formula & space group & case & theory & remark & result \\
\hline
monoclinic TaSbO5 & C2/c & (010) facet & r2SCAN+rVV10 & - & surface energy 1.20 J/m^2 \\
rhombohedral Ga2CaI6 & R3 & - & HSE06, with r2SCAN's spin-orbit correction & - & theoretical photodiode band gap 3.22 eV \\
hexagonal Pb2ReHf6 & P-62m & - & r2SCAN+rVV10 & - & total magnetic moment per atom 0.00 Bohr magnetons per atom \\
monoclinic CuNa4O3 & Cc & - & r2SCANh & - & theoretical VBM–CBM gap 2.33 eV \\
orthorhombic AlZnSbTe & Pmn21 & - & HSE06 & - & theoretical VBM–CBM gap 2.13 eV \\
tetragonal Pt2LaSi2 & P4/nmm & - & r2SCAN & - & total magnetic moment per atom 0.00 Bohr magnetons per atom \\
orthorhombic MgCu2SiSe2S2 & Pmn21 & - & r2SCAN & without LO-TO splitting & highest-frequency Γ mode without LO–TO splitting 485 cm-1 \\
tetragonal Al2GeTe & I-42d & - & r2SCAN & - & E_f -0.27 eV atom⁻¹ \\
rhombohedral AlZn3Zr2 & R-3m & - & r2SCAN & - & largest atomic magnetic moment 0.54 μB; saturation magnetization 0.00 T; absolute value of the spin polarization at EF 0.00 %; energy of the lowest non-ferromagnetic order relative to the ferromagnetic state -5 meV per magnetic atom \\
tetragonal Fe2Ba2O5 & P4/mmm & - & r2SCAN+U & without scattering by spins & lattice thermal conductivity along the a axis at 300 K from the Boltzmann transport equation with r2SCAN+U 5.67 W/m·K; lattice contribution to the thermal conductivity along b at 300 K (Peierls–Boltzmann equation, r2SCAN with a Hubbard U correction) 5.67 W/m·K; r²SCAN+U Boltzmann transport lattice thermal conductivity κ_lat along [001] at 300 K 3.88 W/m·K; lattice thermal conductivity along the most conductive direction at 300 K (BTE, r2SCAN+U) 5.67 W/m·K; directionally averaged isotopically pure lattice thermal conductivity κ_lat at 300 K from the Boltzmann transport equation with r²SCAN+U 5.09 W/m·K \\
tetragonal In2CdGeSb4 & I-42m & - & r2SCAN+rVV10 & - & E_f -0.09 eV atom⁻¹ \\
tetragonal AlInZnSe4 & I-4 & - & r2SCAN+rVV10 & - & cell volume per atom 25.5 Å³/atom \\